{"compound": "Mg2HgZnTe4", "space_group": "No. 25", "method": "r2SCAN", "lattice constant a [Å]": 4.527, "lattice constant b [Å]": 9.070, "lattice constant c [Å]": 6.394, "density [g/cm³]": 5.218, "mean distance to the nearest neighbour [Å]": 2.732, "shortest distance from Mg to its first shell of neighbours [Å]": 2.780}
{"compound": "Mg3Rh2PdIn3", "space_group": "No. 189", "method": "LDA", "volume [Å³ per atom]": 16.9}